crystal; symmetry; system; method; remark; result
an extra Sc atom in amorphous sp²-bonded BN; -; charge +2, mean over cells' lowest sites; r²SCAN; "the glass is a bond-switching model; charge or spin leaves the guest in some cells; the guest binds to a flaw of the glass in some cells"; "Q_B(Sc) 1.86 e; net magnetic moment (spin) 1 μB"
RhAl (rhodium aluminide); Pm-3m, no. 221; Sc_{Rh}; r²SCAN; -; "net Bader charge of scandium 1.34 e; magnetic moment on the Sc atom 0 μB; defect relaxation volume 9.8 Å3; minimum Sc-Al distance 2.71 angstrom; minimum Sc-Rh distance 2.94 angstrom"
monoclinic zirconium(IV) oxide; P21/c, no. 14; Sc_{Zr}-Cl_{O} associate, charge 0, on the O site with 3 Zr at 2.05 to 2.16 Å, atom: Sc with 6 O at 2.03 to 2.56 Å and 1 Cl at 2.39 Å, part of the defect; r²SCAN; -; net Bader charge on Sc in the ground state 2.06 e
one scandium atom on an unsupported InSe monolayer with one selenium vacancy on the upper side; -; relaxed adsorption configuration, approached from below; r²SCAN+rVV10; -; "Q_B(Sc) 1.48 e; m_Hirshfeld(Sc) 0.57 μB; net magnetic moment (spin) 1 μB; shortest Sc-Se distance 2.51 angstrom; shortest Sc-In distance 2.99 angstrom"
one Sc atom on free-standing monolayer GaSe with one Se vacancy in the upper face; -; where it lands from below; r²SCAN+rVV10; -; "Q_B(Sc) 1.54 e; m_Hirshfeld(Sc) 0.28 μB; net magnetic moment (spin) 1 μB; shortest Sc-Se distance 2.53 angstrom; shortest Sc-Ga distance 2.57 angstrom"
cubic scandium sesquioxide; -; V_{Sc}-V_{O} associate, charge q = -3, host site Sc (CN 6, d(Sc–O) = 2.12 Å); r²SCAN; the vacancy's electrons may be shared out unevenly; average partial charge from Bader analysis of 2 scandium atoms 4.0 Å away from the defect center 2.06 e
interstitial Sc atom in fluorinated silicate glass (SiOF) containing 7% F; -; in the +3 charge state, mean over the most stable site of each cell; r²SCAN; the glass is a bond-switching model; "Q_B(Sc) 2.20 e; net magnetic moment (spin) 0.0 μB"